First-principles data

Formula	Space group	System	Functional	Surface energy γ [J/m^2]
(100) monoclinic Tl₂LuSc₅Te₁₀ surface	C2/m, #12	-	r2SCAN	0.3
Sc4SiB4S	P-6m2	(10-12) surface	r2SCAN	1.6
(010) monoclinic Mg₅In₆ surface	C2/m, #12	-	r2SCAN	0.6
PdPtP4	P21/c	(001) surface	r2SCAN	1.4
MgSb2S4	Pnma	(001) surface	r2SCAN+rVV10	0.4
ferberite (FeWO₄)	P2/c, #13	(010)-oriented surface	r2SCAN	0.6
(102) tetragonal MgAl₂SiP₄ surface	I-42m, #121	-	r2SCAN+rVV10	1.1
(110) tetragonal HfZrIr₂Sb₂ surface	P-4m2, #115	-	r2SCAN	2.0
Ti4SiC3	P63/mmc	(10-13) surface	r2SCAN	2.8
NO2F	Aea2	(011) surface	r2SCAN+rVV10	0.0
(302) cubic CdSeS surface	P2₁3, #198	-	r2SCAN+rVV10	0.6
(331) cubic BaSrAuP surface	F-43m, #216	-	r2SCAN+rVV10	0.7
(10-11) hexagonal Pb₄Bi₃ surface	P6₃/m, #176	-	r2SCAN+rVV10	0.5
(111) cubic SiB₄As₃ surface	P-43m, #215	-	r2SCAN+rVV10	1.8
(001) tetragonal CsLi₃Mg₃Bi₂Se₂ surface	I-4m2, #119	-	r2SCAN+rVV10	0.3
(001) monoclinic IrTe₃ surface	P2₁/c, #14	-	r2SCAN+rVV10	0.7